{"formula": "Ba2Pd2Sb", "sg": "C2/c", "xc": "r2SCAN+rVV10", "real permittivity ε′ at 633 nm": 3.4, "ε″(633 nm)": 13}
{"formula": "orthorhombic Cu5AlSi2", "sg": "Pbam", "xc": "DFT-r2SCAN", "real permittivity ε′ at 633 nm": -16, "ε″(633 nm)": 15}
{"formula": "cubic MgHfRhPd", "sg": "F-43m", "xc": "DFT-r2SCAN", "real permittivity ε′ at 633 nm": -2.8, "ε″(633 nm)": 6.9}
{"formula": "tetragonal HfPd12Sn3", "sg": "P4/mmm", "xc": "DFT-r2SCAN", "real permittivity ε′ at 633 nm": -5.4, "ε″(633 nm)": 34}
{"formula": "V5W11", "sg": "P4/mmm", "xc": "DFT-r2SCAN", "real permittivity ε′ at 633 nm": -1.2, "ε″(633 nm)": 25}
{"formula": "cubic Ta3CuAl2C", "sg": "Fd-3m", "xc": "DFT-r2SCAN", "real permittivity ε′ at 633 nm": -0.73, "ε″(633 nm)": 17}
{"formula": "tetragonal Mg5InAl", "sg": "P4/mmm", "xc": "DFT-r2SCAN", "real permittivity ε′ at 633 nm": -24, "ε″(633 nm)": 22}
{"formula": "tetragonal Mn6GeSi", "sg": "P4/mmm", "xc": "DFT-r2SCAN", "real permittivity ε′ at 633 nm": 5.8, "ε″(633 nm)": 23}
{"formula": "tetragonal CuSn4", "sg": "I4/mmm", "xc": "DFT-r2SCAN", "real permittivity ε′ at 633 nm": -32, "ε″(633 nm)": 15}
{"formula": "orthorhombic CeRh2Si", "sg": "Cmcm", "xc": "DFT-r2SCAN", "real permittivity ε′ at 633 nm": 4.9, "ε″(633 nm)": 23}
{"formula": "trigonal Ta3MoCr8", "sg": "P3m1", "xc": "DFT-r2SCAN", "real permittivity ε′ at 633 nm": 11, "ε″(633 nm)": 38}
{"formula": "tetragonal YSc2Al3", "sg": "P4/mmm", "xc": "DFT-r2SCAN", "real permittivity ε′ at 633 nm": -0.73, "ε″(633 nm)": 30}